We ran RPA@PBEsol on YFe2CoC in P4/mmm (remark: doubtful: it includes the strain energy of another functional's geometry) and found that its E_f is 0.00 eV per atom. When Sn2Hg2S3Te in P4mm, no. 99 is calculated with TPSS, the E_f is -0.22 eV per atom. When MoMg2O5 in C2, no. 5 is calculated with HSE, the E_f is -2.37 eV per atom. When NbMg2Sb3 in Cmcm, no. 63 is calculated with SevenNet-l3i5 (machine-learned potential), the E_f is -0.10 eV per atom. When BaCaP2Te3Se3 in P1, no. 1 is calculated with DFT-LDA (remark: doubtful: it relaxed to a cell whose proportions differ from the given one's by over 8%), the E_f is -0.78 eV per atom. We ran PET-OMAD-S (machine-learned potential) on Hf3Au in P4/mmm and found that its E_f is -0.29 eV per atom. When AgCaCl6 in R-3m, no. 166 is calculated with SevenNet-0 (machine-learned potential), the E_f is -0.99 eV per atom. When TiAu2K2Se4 in C222, no. 21 is calculated with GGA-PBEsol, the E_f is -0.85 eV per atom. When TaMo2Se4Te2 in P3m1 is calculated with MACE-MPA-0 (machine-learned potential) (remark: doubtful: it includes the strain energy of another functional's geometry), the E_f is -0.51 eV per atom. We ran r²SCAN on SrBaGe2Se4 in P2/m, no. 10 and found that its E_f is -1.14 eV per atom. We ran HSE on CuRu5W2 in Amm2, no. 38 and found that its E_f is 0.00 eV per atom. We ran r2SCAN+rVV10 on Sn6AuPd in R-3, no. 148 (remark: doubtful: it includes the strain energy of another functional's geometry) and found that its E_f is -0.08 eV per atom. When InKTe in Cmcm, no. 63 is calculated with vdW-DF (remark: doubtful: it includes the strain energy of another functional's geometry), the E_f is -0.77 eV per atom. We ran optB86b-vdW on GeC (germanium carbide) in P-4m2, no. 115 (remark: doubtful: it includes the strain energy of another functional's geometry) and found that its E_f is 1.03 eV per atom. When cubic perovskite CuLaO3 is calculated with r2SCAN+rVV10, the E_f is -2.35 eV per atom. When Hf2Si3Ge in Amm2 is calculated with GGA-PBEsol, the E_f is -0.63 eV per atom. When Ag0.5Au0.5 (alloy, Fm-3m) is measured, the formation enthalpy is -0.95 kcal/mol (solid solution). When AgAu in P4/nmm, no. 129 is calculated with WC (remark: doubtful: it includes the strain energy of another functional's geometry), the E_f is -0.01 eV per atom. We ran PET-OMat-S (machine-learned potential) on Ga3Ag5 in C2/m, no. 12 and found that its E_f is -0.02 eV per atom. We ran TM on Pt2TaSe3Te3 in Cm, no. 8 (remark: doubtful: it includes the strain energy of another functional's geometry) and found that its E_f is -0.36 eV per atom. When InFe4Ti3 in P4/mmm, no. 123 is calculated with GGA-PBEsol, the E_f is -0.31 eV per atom. When CuCo3Zr8 in C222, no. 21 is calculated with r²SCAN, the E_f is -0.16 eV per atom. We ran r2SCAN+D3(BJ) on SnTi2Se6 in C2/m and found that its E_f is -0.97 eV per atom. We ran SevenNet-0 (machine-learned potential) on BaRhF6 (barium hexafluororhodate(IV)) in R-3m, no. 166 and found that its E_f is -2.45 eV per atom. When AgAlS2 (silver aluminum sulfide) in P3m1, no. 156 is calculated with HSE, the E_f is -0.83 eV per atom. When Hf4NbN4 in I4/m is calculated with r²SCAN, the E_f is -1.75 eV per atom. When ZnPo in Fm-3m is calculated with DFT-LDA, the E_f is 0.10 eV per atom. In the lab, UPb (phase not stated) shows a formation enthalpy of -37.6 kJ/mol (298 K). When UPb in P4/mmm is calculated with GGA-PBEsol, the E_f is 0.45 eV per atom. We ran PET-MAD-S 1.6 (machine-learned potential) on MgGe2 in R-3m, no. 166 and found that its E_f is -0.07 eV per atom. When TlCdSbS in R3m, no. 160 is calculated with MACE-MPA-0 (machine-learned potential), the E_f is -0.16 eV per atom. When SrMg2Ir4Si4 in I-42m is calculated with SCAN (remark: doubtful: it includes the strain energy of another functional's geometry), the E_f is -0.81 eV per atom. When ZnAu3Sc4 in P4/mmm, no. 123 is calculated with GGA-PBEsol, the E_f is -0.72 eV per atom. We ran GGA-PBEsol on Be2Si2PAs3 in C2, no. 5 and found that its E_f is -0.24 eV per atom.